With r²SCAN, we obtain for Y2Ti2O5S2 [I4/mmm] a formation energy of -3.20 eV/atom.